Calculated properties

Calculations on Mg$_{6}$GeO$_{8}$ in Fm$\bar{3}$m with r²SCAN yield a position of the strongest infrared absorption band of 418 1/cm, a band strength A of the most intense IR absorption of 5635 km/mol, a ΣI_IR of 8711 km/mol and a highest polar longitudinal optical phonon frequency of 721 1/cm.

With r²SCAN, we obtain for DyAl3 in P63/mmc a maximum phonon energy of 38 meV.